DFT results

SiC in P63mc, In on Si's site at the Si core of the basal 90° Shockley partial, 4H polytype, Burgers vector 1/3⟨1-100⟩, line along ⟨11-20⟩, glide plane (0001), core structure: glide set, with the single-period reconstruction, one defect per 12.3 Å of line | r²SCAN (remark: this method missed its lab check in Si; the clean core has a lower form, which was corrected for) | binding energy to the dislocation (positive = attractive) at a Fermi level 0.51 eV above the VBM 1.69 eV | binding energy to the dislocation (positive = attractive) at a Fermi level 2.07 eV above the VBM 1.04 eV
cubic GaAs in No. 216, Ni_Ga at the Ga core of the perfect 60° dislocation, Burgers vector 1/2⟨110⟩, line along ⟨110⟩, glide plane (111), core structure: glide set, with a 5/7 ring and a single period, one defect per 16.0 Å of line | HSE06 on r2SCAN geometries (remark: the same calculation in r2SCAN missed its lab check in Si; includes the potential of a charged line, which depends on the cell) | defect–dislocation binding energy for q = -1, positive for attraction 0.59 eV
cubic InP in No. 216, Cu interstitial at the perfect screw dislocation, Burgers vector 1/2⟨110⟩, line along ⟨110⟩, core structure: glide set, reconstructed with a double period, one defect per 16.7 Å of line | dielectric-dependent r2SCAN hybrid on r2SCAN geometries (remark: the same calculation in r2SCAN missed its lab check in Si; the core shifts or is rebuilt, so it depends on the defects' spacing) | defect–dislocation binding energy for q = +1, positive for attraction 0.93 eV